Simulation summary

Crystal & System & Method & Remark & Core-level Zn 2p3/2 binding energy (from the vacuum level of the adsorbate-free surface, calibrated to one measured line) [eV] \\
\hline
adsorbate-free wurtzite-type ZnO(10$\bar{1}$0) & surface Zn atom (bonded to 3 O, and to N of the adsorbate; 0.1 Å above the adsorbate-free surface's top heavy atom; one of 2 alike) beside the adsorbed product of the step SiH(NMe2)3 → SiH(NMe2)2* + NMe2*, θ = 0.75 nm⁻² & HSE06 ΔSCF on r2SCAN+rVV10 geometries & its lab check passed, but had no case like this; its calibration, in a metal, may not carry over; the product may have lower forms & 1025.97 \\